First-principles data

Ba₈PdAu₃ [R-3m] by r2SCAN+rVV10 → 5p orbital population per Ba atom (occupied states) 6.0, band center ε_5p − E_F of occupied Ba states -14.47 eV, 4d orbital population per Pd atom (occupied states) 9.7, band center ε_4d − E_F of occupied Pd states -3.05 eV, 5d orbital population per Au atom (occupied states) 9.8, band center ε_5d − E_F of occupied Au states -4.95 eV
Ti2FeRu2Rh3B2 [Pbam] by r2SCAN → 3d orbital population per Ti atom (occupied states) 2.7, band center ε_3d − E_F of occupied Ti states -2.48 eV, 3d orbital population per Fe atom (occupied states) 6.4, band center ε_3d − E_F of occupied Fe states -3.87 eV, 4d orbital population per Ru atom (occupied states) 7.3, band center ε_4d − E_F of occupied Ru states -2.96 eV
SrUO4 [Pbcm] by r2SCAN → 6d orbital population per U atom (occupied states) 1.7, centroid of the occupied U 6d PDOS (E_VBM = 0) -3.18 eV, 5f orbital population per U atom (occupied states) 2.5, centroid of the occupied U 5f PDOS (E_VBM = 0) -1.77 eV, 2p orbital population per O atom (occupied states) 4.6, centroid of the occupied O 2p PDOS (E_VBM = 0) -2.08 eV
Zr₃RhPt₂ZnAl₂ [Amm2] by r2SCAN → 4d orbital population per Zr atom (occupied states) 3.0, band center ε_4d − E_F of occupied Zr states -2.60 eV, 4d orbital population per Rh atom (occupied states) 8.5, band center ε_4d − E_F of occupied Rh states -2.87 eV, 5d orbital population per Pt atom (occupied states) 8.9, band center ε_5d − E_F of occupied Pt states -4.20 eV
HfGeO4 [I41/a] by r2SCAN → 2p orbital population per O atom (occupied states) 5.0, centroid of the occupied O 2p PDOS (E_VBM = 0) -2.56 eV
Pd2CuBi [P4/mmm] by r2SCAN → 4d orbital population per Pd atom (occupied states) 9.4, band center ε_4d − E_F of occupied Pd states -2.69 eV, 3d orbital population per Cu atom (occupied states) 9.8, band center ε_3d − E_F of occupied Cu states -2.06 eV, 6s orbital population per Bi atom (occupied states) 1.8, band center ε_6s − E_F of occupied Bi states -10.63 eV
Ti₂TaRu [P4/mmm] by r2SCAN → 3d orbital population per Ti atom (occupied states) 2.8, band center ε_3d − E_F of occupied Ti states -1.91 eV, 5d orbital population per Ta atom (occupied states) 4.1, band center ε_5d − E_F of occupied Ta states -1.74 eV, 4d orbital population per Ru atom (occupied states) 7.4, band center ε_4d − E_F of occupied Ru states -2.79 eV
SmCu₂In [Fm-3m] by r2SCAN → 5d orbital population per Sm atom (occupied states) 2.7, band center ε_5d − E_F of occupied Sm states -2.23 eV, 3d orbital population per Cu atom (occupied states) 9.7, band center ε_3d − E_F of occupied Cu states -2.88 eV, 5s orbital population per In atom (occupied states) 1.2, band center ε_5s − E_F of occupied In states -5.91 eV
Ba₂Mg₆ZnAl [R-3m] by r2SCAN → 5p orbital population per Ba atom (occupied states) 6.0, band center ε_5p − E_F of occupied Ba states -14.40 eV, 3d orbital population per Zn atom (occupied states) 10, band center ε_3d − E_F of occupied Zn states -7.60 eV, 3p orbital population per Al atom (occupied states) 3.9, band center ε_3p − E_F of occupied Al states -1.85 eV
RhAuSn₄ [P4/mmm] by r2SCAN → 5p orbital population per Sn atom (occupied states) 2.5, band center ε_5p − E_F of occupied Sn states -3.80 eV
MnFe₅Co₆ [Immm] by r2SCAN → 3d orbital population per Mn atom (occupied states) 5.8, band center ε_3d − E_F of occupied Mn states -2.38 eV, 3d orbital population per Fe atom (occupied states) 6.6, band center ε_3d − E_F of occupied Fe states -3.39 eV, 3d orbital population per Co atom (occupied states) 7.8, band center ε_3d − E_F of occupied Co states -2.70 eV
Cs₃KCd₂Cl₈ [P-3m1] by r2SCAN+rVV10 → 3p orbital population per Cl atom (occupied states) 5.7, centroid of the occupied Cl 3p PDOS (E_VBM = 0) -0.83 eV
Li₂AgBi [F-43m] by r2SCAN → 4d orbital population per Ag atom (occupied states) 9.9, band center ε_4d − E_F of occupied Ag states -5.56 eV, 6s orbital population per Bi atom (occupied states) 1.8, band center ε_6s − E_F of occupied Bi states -11.73 eV, 6p orbital population per Bi atom (occupied states) 4.5, band center ε_6p − E_F of occupied Bi states -3.15 eV
La₄CoAu₂ [C2/m] by r2SCAN → 5d orbital population per Au atom (occupied states) 9.5, band center ε_5d − E_F of occupied Au states -4.98 eV
La₂Pt₄Ga₃Sb [P-4m2] by r2SCAN → 4s orbital population per Ga atom (occupied states) 1.2, band center ε_4s − E_F of occupied Ga states -6.90 eV, 4p orbital population per Ga atom (occupied states) 2.1, band center ε_4p − E_F of occupied Ga states -3.36 eV, 5s orbital population per Sb atom (occupied states) 1.5, band center ε_5s − E_F of occupied Sb states -10.43 eV
YAg₄ [I4/m] by r2SCAN → 4d orbital population per Y atom (occupied states) 2.3, band center ε_4d − E_F of occupied Y states -2.41 eV, 4d orbital population per Ag atom (occupied states) 9.8, band center ε_4d − E_F of occupied Ag states -5.03 eV
BaThTe₄ [C2/m] by r2SCAN+rVV10 → 5p orbital population per Ba atom (occupied states) 6.0, band center ε_5p − E_F of occupied Ba states -14.05 eV, 6d orbital population per Th atom (occupied states) 2.5, 5f orbital population per Th atom (occupied states) 0.6, band center ε_5f − E_F of occupied Th states -2.23 eV, 5s orbital population per Te atom (occupied states) 1.8
C₃₂H₃₂CuN₂O₁₀ [P-1] by r2SCAN+rVV10 → 2p orbital population per C atom (occupied states) 2.7, centroid of the occupied C 2p PDOS (E_VBM = 0) -5.19 eV, 2p orbital population per O atom (occupied states) 4.7, centroid of the occupied O 2p PDOS (E_VBM = 0) -4.08 eV
Mg₂Ir₅B₂P [P4/mbm] by r2SCAN → 5d orbital population per Ir atom (occupied states) 8.0, band center ε_5d − E_F of occupied Ir states -3.87 eV, 2p orbital population per B atom (occupied states) 2.7, band center ε_2p − E_F of occupied B states -5.80 eV, 3p orbital population per P atom (occupied states) 3.5, band center ε_3p − E_F of occupied P states -6.24 eV
C₁₀H₁₅Cl₂N₃Zn [P-1] by r2SCAN+rVV10 → 2p orbital population per N atom (occupied states) 3.7, centroid of the occupied N 2p PDOS (E_VBM = 0) -4.45 eV, 1s orbital population per H atom (occupied states) 0.7, centroid of the occupied H 1s PDOS (E_VBM = 0) -5.51 eV, 3d orbital population per Zn atom (occupied states) 10, centroid of the occupied Zn 3d PDOS (E_VBM = 0) -4.62 eV
TiRhGa2 [Cmcm] by r2SCAN → 4p orbital population per Ga atom (occupied states) 2.3, band center ε_4p − E_F of occupied Ga states -3.43 eV
Ca₂Ir₂Zn₃Ga [Cm] by r2SCAN → 5d orbital population per Ir atom (occupied states) 8.6, band center ε_5d − E_F of occupied Ir states -2.38 eV, 3d orbital population per Zn atom (occupied states) 10, band center ε_3d − E_F of occupied Zn states -7.24 eV, 4s orbital population per Ga atom (occupied states) 1.5, band center ε_4s − E_F of occupied Ga states -6.60 eV
Ba₂YPd₄Sn₃ [P-4m2] by r2SCAN → 5s orbital population per Sn atom (occupied states) 1.5, band center ε_5s − E_F of occupied Sn states -7.46 eV, 5p orbital population per Sn atom (occupied states) 3.1, band center ε_5p − E_F of occupied Sn states -2.42 eV
Nb2MoTe6 [C2/m] by r2SCAN+rVV10 → 5p orbital population per Te atom (occupied states) 4.1, band center ε_5p − E_F of occupied Te states -3.04 eV
MnRh6Zn5 [Cmmm] by r2SCAN → 3d orbital population per Mn atom (occupied states) 5.5, band center ε_3d − E_F of occupied Mn states -2.69 eV, 4d orbital population per Rh atom (occupied states) 8.7, band center ε_4d − E_F of occupied Rh states -2.09 eV, 3d orbital population per Zn atom (occupied states) 10, band center ε_3d − E_F of occupied Zn states -6.73 eV
KBe2B3O7 [C2/c] by r2SCAN → 3p orbital population per K atom (occupied states) 6.0, centroid of the occupied K 3p PDOS (E_VBM = 0) -10.44 eV, 2p orbital population per B atom (occupied states) 1.1, centroid of the occupied B 2p PDOS (E_VBM = 0) -4.56 eV, 2p orbital population per O atom (occupied states) 5.0, centroid of the occupied O 2p PDOS (E_VBM = 0) -2.80 eV
LaSbO₃ [P2₁/m] by r2SCAN+rVV10 → 5d orbital population per La atom (occupied states) 1.1, centroid of the occupied La 5d PDOS (E_VBM = 0) -3.84 eV, 4f orbital population per La atom (occupied states) 0.2, centroid of the occupied La 4f PDOS (E_VBM = 0) -2.84 eV, 5s orbital population per Sb atom (occupied states) 1.3, centroid of the occupied Sb 5s PDOS (E_VBM = 0) -7.07 eV
Zr₆TiRh₅ [Immm] by r2SCAN → 4d orbital population per Zr atom (occupied states) 2.9, band center ε_4d − E_F of occupied Zr states -2.66 eV, 3d orbital population per Ti atom (occupied states) 3.0, band center ε_3d − E_F of occupied Ti states -1.29 eV, 4d orbital population per Rh atom (occupied states) 8.3, band center ε_4d − E_F of occupied Rh states -3.20 eV
LaNi₂Ga [Pmma] by r2SCAN → 5d orbital population per La atom (occupied states) 2.3, band center ε_5d − E_F of occupied La states -2.57 eV, 4f orbital population per La atom (occupied states) 0.2, band center ε_4f − E_F of occupied La states -1.70 eV, 3d orbital population per Ni atom (occupied states) 8.8, band center ε_3d − E_F of occupied Ni states -1.94 eV
Ti₃Mo₂Zn [Cmmm] by r2SCAN → 3d orbital population per Ti atom (occupied states) 2.9, band center ε_3d − E_F of occupied Ti states -1.48 eV, 4d orbital population per Mo atom (occupied states) 5.6, band center ε_4d − E_F of occupied Mo states -1.69 eV, 3d orbital population per Zn atom (occupied states) 9.9, band center ε_3d − E_F of occupied Zn states -7.10 eV
Ba₃Br₅Cl [C2/c] by r2SCAN+rVV10 → 5p orbital population per Ba atom (occupied states) 6.0, centroid of the occupied Ba 5p PDOS (E_VBM = 0) -11.08 eV, 4p orbital population per Br atom (occupied states) 5.8, centroid of the occupied Br 4p PDOS (E_VBM = 0) -1.09 eV, 3p orbital population per Cl atom (occupied states) 5.8, centroid of the occupied Cl 3p PDOS (E_VBM = 0) -1.48 eV
ZnCo₃O₇ [R-3] by r2SCAN+U → 3d orbital population per Zn atom (occupied states) 9.9, centroid of the occupied Zn 3d PDOS (E_VBM = 0) -4.51 eV, 3d orbital population per Co atom (occupied states) 6.9, centroid of the occupied Co 3d PDOS (E_VBM = 0) -3.29 eV, 2p orbital population per O atom (occupied states) 4.9, centroid of the occupied O 2p PDOS (E_VBM = 0) -3.00 eV